SG4 run on BiSnAg₂Au₂ [I4mm, tetragonal], neutral missing Bi atom (v_{Bi}), 30-atom cell, from the pure elements (remark: doubtful: it includes the strain energy of another functional's geometry) finished: formation energy = 1.71 eV
rVV10 run on InSb5Te9 [P1], neutral Sb-on-Te antisite (site 5 of 9), 30-atom cell, from the pure elements finished: formation energy = 0.74 eV
r²SCAN+rVV10 run on Ge₁₅Si [P1, triclinic], neutral missing Ge atom (v_{Ge}) (site 8 of 15), 32-atom cell, Ge-rich (remark: doubtful) finished: formation energy = 2.58 eV
PBEsol run on dinickel boride [Fm3̄m, cubic], neutral missing Ni atom (v_{Ni}), 24-atom cell, B-rich finished: formation energy = 1.39 eV
PET-OMat-S (machine-learned potential) run on GaZnAu₆ [C2/m, monoclinic], neutral missing Au atom (v_{Au}) (next to 12 Au), 32-atom cell, from the pure elements finished: formation energy = 0.27 eV
r2SCAN run on SnHgSrBa [F4̄3m, cubic], neutral Hg on the Ba site (Hg_{Ba}), 32-atom cell, from the pure elements finished: formation energy = 1.99 eV
r2SCAN run on Zr3Ni4Si4 [Immm], neutral Zr vacancy (12-fold site), 33-atom cell, from the pure elements finished: formation energy = 4.41 eV
r²SCAN+D4 run on Bi₂CuCs₅ [R3̄m, rhombohedral], neutral Bi on the Cu site (Bi_{Cu}), 32-atom cell, from the pure elements finished: formation energy = 0.23 eV
PET-OMat-S (machine-learned potential) run on Y2ZrInO [P4/mmm], neutral Zr vacancy, 30-atom cell, from the pure elements finished: formation energy = 0.19 eV
SevenNet-0 (machine-learned potential) run on Cu₉AuPt₂ [P4/mmm, tetragonal], neutral Cu on the Au site (Cu_{Au}), 48-atom cell, from the pure elements finished: formation energy = 0.17 eV
PBEsol run on Y3NiZn2Al3 [P-62m], neutral Y vacancy, 27-atom cell, from the pure elements finished: formation energy = 3.48 eV
PET-OMat-S (machine-learned potential) run on WNb₃Se₈, neutral W on the Nb site (W_{Nb}) (site 3 of 3) in a sheet, 36-atom cell, from the pure elements finished: formation energy = 0.84 eV
PBEsol run on NiFe₈Y₃ [R3̄m, rhombohedral], neutral missing Y atom (v_{Y}) (20-fold site), 36-atom cell, from the pure elements finished: formation energy = 4.46 eV
BEEF-vdW run on GaIn₄P₄As [I4̄m2, tetragonal], neutral As on the In site (As_{In}) (next to 4 P), 30-atom cell, from the pure elements (remark: doubtful: it includes the strain energy of another functional's geometry) finished: formation energy = 1.82 eV
LDA run on GaInP₂ [R3̄m, rhombohedral], neutral missing In atom (v_{In}), 32-atom cell, from the pure elements (remark: doubtful: it includes the strain energy of another functional's geometry) finished: formation energy = 2.38 eV
r²SCAN+D4 run on Rb2NaP [P63/mmc], neutral Rb vacancy, 32-atom cell, from the pure elements (remark: doubtful) finished: formation energy = 1.07 eV
r2SCAN run on MoV₂Ge₆ [C222, orthorhombic], neutral missing vanadium atom (Va_{V}), 36-atom cell, from the pure elements finished: formation energy = 1.91 eV
MACE-MPA-0 (machine-learned potential) run on Ga₅InAs₅Sb [Pm, monoclinic], neutral missing Ga atom (v_{Ga}) (site 5 of 5), 24-atom cell, from the pure elements finished: formation energy = 1.47 eV
r2SCAN run on PdFe₁₅ [Pm3̄m, cubic], neutral Pd on the Fe site (Pd_{Fe}) (site 1 of 4), 32-atom cell, Fe-rich finished: formation energy = 0.43 eV
TM run on KH₃O₂ [P2₁/c, monoclinic], neutral missing O atom (v_{O}) (6-fold site), 24-atom cell, from the pure elements (remark: doubtful: it includes the strain energy of another functional's geometry) finished: formation energy = 3.53 eV
r2SCAN run on W₅Ti₃ [C2/m, monoclinic], neutral Ti on the W site (Ti_{W}) (next to 2 Ti and 6 W), 24-atom cell, Ti-rich finished: formation energy = 0.12 eV
HSE06 run on ZrHfLa₄O₁₀ [Amm2, orthorhombic], neutral interstitial Hf (Hfᵢ), 48-atom cell, from the pure elements finished: formation energy = 2.36 eV
PBEsol run on nickel [R3̄m, rhombohedral], neutral single vacancy (v_{Ni}) (site 1 of 2), 27-atom cell, from the pure elements (remark: doubtful: it relaxed to a cell whose proportions differ from the given one's by over 8%) finished: formation energy = 1.66 eV
LDA run on CdV₂Br₆, neutral missing Br atom (Va_{Br}) (next to 1 Cd and 2 V) in a sheet, 27-atom cell, from the pure elements (remark: not the ground state; doubtful: it includes the strain energy of another functional's geometry) finished: formation energy = 3.41 eV
TM run on Sn₃AuPt₄La₂ [P4̄m2, tetragonal], neutral H at an interstitial site (Hᵢ), 30-atom cell, from the pure elements (remark: doubtful: it includes the strain energy of another functional's geometry) finished: formation energy = 0.01 eV
optB88-vdW run on Ga₄In₄SSe₇ [P1, triclinic], neutral interstitial Se (Seᵢ), 32-atom cell, from the pure elements (remark: doubtful: it includes the strain energy of another functional's geometry) finished: formation energy = 0.62 eV
TM run on Ca₈Sb₅Te [I4̄, tetragonal], neutral missing Sb atom (v_{Sb}) (site 2 of 2), 28-atom cell, from the pure elements (remark: doubtful: it includes the strain energy of another functional's geometry) finished: formation energy = 1.77 eV
r2SCAN run on ZrNb2MoS8 [P3m1], neutral Mo-on-S antisite (site 4 of 8), 36-atom cell, from the pure elements (remark: doubtful: it includes the strain energy of another functional's geometry) finished: formation energy = 3.55 eV
r2SCAN run on Ga₇P₂As₂Sb₃ [Cm, monoclinic], neutral Ga on the As site (Ga_{As}) (site 1 of 2), 42-atom cell, from the pure elements (remark: doubtful) finished: formation energy = 1.86 eV
PBEsol run on Li₁₄P₂N₆O₃ [P3̄, trigonal], neutral missing N atom (v_{N}), 25-atom cell, from the pure elements finished: formation energy = 4.30 eV
PET-MAD-S 1.6 (machine-learned potential) run on Pb3Cd3S4Se2 [Cm], neutral Pb vacancy (site 1 of 3), 36-atom cell, from the pure elements finished: formation energy = 2.38 eV
PET-OMat-S (machine-learned potential) run on SnGe6Si9 [Pm], neutral H interstitial, 32-atom cell, from the pure elements finished: formation energy = 1.14 eV